{"formula": "BaCaAs", "sg": "I4/mmm", "xc": "DFT (PBEsol)", "remark": "doubtful: it includes the strain energy of another functional's geometry", "ΔH_f [eV per atom]": -0.80}